When trigonal N3NbTi2 in P-3m1 ((0001) plane strained biaxially by -1.5%) is calculated with revTPSS, the calculated bandgap energy is 0.00 eV.
When tetragonal HfO9Sr3Ti2 in P4/mmm ((110) plane strained biaxially by +0.8%) is calculated with HSE, the calculated bandgap energy is 3.21 eV.